Computed values

| compound | symmetry | case | method | result |
|---|---|---|---|---|
| CuS | F-43m, No. 216 | - | LDA | electronic DOS in a window of about ±0.4 eV centered on the Fermi energy 0.735 states/eV per atom; highest Gamma-point phonon wavenumber of the calculated cell 330.8 1/cm |
| Ta10MoW | C2/m | +1.5% biaxial strain in the (001) plane, other dimensions held | r2SCAN | electronic DOS in a window of about ±0.4 eV centered on the Fermi energy 1.121 states/eV per atom; E(ε) − E(0) 11.25 meV atom⁻¹; direction-averaged in-plane stress σip (positive for tension) 6.482 GPa |